DFT (r2SCAN) predicts that Si on In's site with added H near the interface of amorphous Al2O3 on bixbyite In2O3(001) (3.7 Å into the bixbyite In2O3 from interface 1) (remark: one site in one model; shallow levels aren't counted) has a stable net charge for EF anywhere between Ev and Ec of bixbyite In2O3 of 2 e.

DFT (r2SCAN) gives V_{O}–In_{Hf} in baddeleyite-type HfO2 (3-coordinate O site, mean O–Hf bond length 2.08 Å, spin-only moments 0 μB (charge +1) and 1 μB (charge 0)) (remark: one charge is never the lowest (negative U); the host also self-traps holes; such barriers missed their lab check, and real ones can be far lower) a ΔEb for hole capture, q = 0 (classical, from potential energy curves along the configuration coordinate) of 0.61 eV and an Eb (Marcus), hole capture, q = 0 of 0.52 eV.

ωB97M-V//ωB97X-D3(BJ) predicts that the gas-phase DEA channel MnI(CO)2 + e⁻ → MnI(CO)⁻ + CO (remark: not checked against measurements; spin-contaminated) has a thermodynamic threshold energy at 0 K of -0.59 eV.

DFT (PBEsol) predicts that the 180° polarization domain wall on (31-40) in wurtzite-structure InN (an IDB* broken by a kink at every 3.5 cells, which steps forward by shifting these kinks along, with both directions across the polar axis strained by +4%) (remark: not checked against measurements; one structure has almost no gap) has a domain wall energy per unit area of 173.6 mJ/m² and a DW migration barrier (whole wall, one step) of 58.7 mJ/m².

DD-r2SCAN gives V_{Al}–Si_{Al} in AlN (lowest-energy configuration for each charge state) (remark: not checked against measurements) a defect relaxation volume for q = 0 of 0.6 Å³, a slope of the defect formation energy versus biaxial strain in the (001) plane (tensile positive) for charge state 0 of -14 meV/%, a minimum ∂E_form/∂ε over orientations, uniaxial tension along [100] with lateral relaxation, charge state 0 of -30 meV/% and a rate of change of the formation energy with uniaxial-stress tensile strain along [100], q = 0, highest value over orientations of 13 meV/%.

rev-vdW-DF2 gives Ru_Se defect in a free-standing 2H-WSe2 monolayer (remark: a lower bound, as the guest's own compounds aren't counted; not checked against measurements) a formation energy of the neutral defect (W-rich, Ru from hcp Ru) of 3.96 eV and a formation energy of the neutral defect (Se-rich, Ru from hcp Ru) of 4.70 eV.

scalar-relativistic MP2 predicts that an isolated pair of neutral F and Mg atoms (lowest electronic state found, relative to the separate atoms) (remark: not checked against measurements) has a pair interaction energy at an interatomic distance of 0.1 Å of 8215.6 eV, a pair interaction energy at an interatomic distance of 0.15 Å of 4261.4 eV, a pair interaction energy at an interatomic distance of 0.2 Å of 2579.0 eV, a pair interaction energy at an interatomic distance of 0.25 Å of 1677.6 eV, a pair interaction energy at an interatomic distance of 0.3 Å of 1124.5 eV and a pair interaction energy at an interatomic distance of 0.35 Å of 770.7 eV.

DFT (LDA) gives HfO2 in the tetragonal P42/nmc structure with Sc replacing 6.25% of the cations, charge-balanced by vacancies on 1.56% of the O sites (lattice-matched to the polar phase's (111) plane under -3% biaxial strain, own minimum-energy orientation, cation disorder from a single Hf30Sc2O63 SQS) (remark: not checked against measurements; the tetragonal cell is distorted, and is tetragonal only on average) a ⟨ε∞⟩ of 4.99.